1. diamond-cubic Ge (No. 227), substitutional iridium, q = -1: HSE (remark: rough, as its electronic state depends on the k-points; rough, as an atom is too loosely held to be harmonic; the force constants are rough) k_stretch(Ir–Ge) for the 4 nearest Ge atoms 11.1 eV/Å²